When TiRu2 (Cmmm) is calculated with PET-OMat-S (machine-learned potential), the bulk modulus B is 213 GPa. We ran GGA-PBEsol on tetragonal CaGa2PdSn (I4mm) and found that its bulk modulus B is 69 GPa. We ran GGA-PBEsol on orthorhombic CaSSeSn (Pmm2) and found that its bulk modulus B is 50 GPa. When cubic CuV3 (Pm-3n) is calculated with LDA (remark: doubtful), the bulk modulus B is 211 GPa. When monoclinic ordered Sn0.5Ge0.5S2 (P2_1) is calculated with PET-MAD-S 1.6 (machine-learned potential), the bulk modulus B is 18 GPa. We ran GGA-PBEsol on tetragonal LaOsSc (P4/nmm) and found that its bulk modulus B is 93 GPa. When monoclinic B2BaCdO6Sr (Cm) is calculated with MACE-MPA-0 (machine-learned potential), the bulk modulus B is 78 GPa. When orthorhombic B2GaInN4 (Amm2) is calculated with GGA-PBEsol, the bulk modulus B is 232 GPa. We ran SevenNet-l3i5 (machine-learned potential) on monoclinic Lu3S4 (C2/m) and found that its bulk modulus B is 61 GPa. When NiAuIn4 (P4/mmm) is calculated with GGA-PBEsol, the bulk modulus B is 86 GPa. When rhombohedral B6MnTi2 (R-3m) is calculated with HSE, the bulk modulus B is 69 GPa. We ran PET-OMat-S (machine-learned potential) on orthorhombic Fe4GeSi3Y2 (Amm2) and found that its bulk modulus B is 133 GPa. We ran GGA-PBEsol on monoclinic Bi5Se12Ti2 (C2/m) and found that its bulk modulus B is 44 GPa. We ran GGA-PBEsol on tetragonal AgNiPtTa (I-4m2) and found that its bulk modulus B is 231 GPa. We ran GGA-PBEsol on monoclinic C3Cd2N6Zn (C2/m) and found that its bulk modulus B is 105 GPa. When trigonal GeMoSi (P3_212) is calculated with MACE-MPA-0 (machine-learned potential), the bulk modulus B is 208 GPa. When monoclinic ClCsLiO2 (Cm) is calculated with GGA-PBEsol, the bulk modulus B is 17 GPa. We ran PET-OMat-S (machine-learned potential) on orthorhombic GeSi4Sn (Imm2) and found that its bulk modulus B is 70 GPa. We ran SevenNet-l3i5 (machine-learned potential) on monoclinic As2BrCa4Cl (P2/m) and found that its bulk modulus B is 37 GPa. We ran GGA-PBEsol on AcScWO6 (P312) and found that its bulk modulus B is 130 GPa. When tetragonal CaKP (P4/nmm) is calculated with GGA-PBEsol, the bulk modulus B is 34 GPa. We ran GGA-PBEsol on monoclinic Cl2GaI3Na4 (Cm) and found that its bulk modulus B is 19 GPa. We ran MACE-MPA-0 (machine-learned potential) on monoclinic BaHf3S8Sr (Cm) and found that its bulk modulus B is 51 GPa. When tetragonal NbRh2Ti5 (P-4m2) is calculated with PET-OMAD-S (machine-learned potential), the bulk modulus B is 148 GPa. We ran PET-OMat-S (machine-learned potential) on cubic ordered Na0.75Li1.25Te (P-43m) and found that its bulk modulus B is 23 GPa. When rhombohedral Pb7Si (R3m) is calculated with GGA-PBEsol, the bulk modulus B is 33 GPa. We ran GGA-PBEsol on hexagonal ordered Ti2Se0.5S0.5 (P-6m2) and found that its bulk modulus B is 130 GPa. When trigonal Ag2Cu2MgSr (P-3m1) is calculated with GGA-PBEsol, the bulk modulus B is 60 GPa. When SnPbGeCSi8 (P1) is calculated with SevenNet-l3i5 (machine-learned potential), the bulk modulus B is 69 GPa. We ran PET-MAD-S 1.6 (machine-learned potential) on ZnAl2SnN4 (I-42m) and found that its bulk modulus B is 177 GPa. When tetragonal AgNi7 (P4/mmm) is calculated with EAM (force field), the bulk modulus B is 143 GPa. We ran PET-OMat-S (machine-learned potential) on tetragonal Hf2Pt2Sr (I4/mmm) and found that its bulk modulus B is 97 GPa.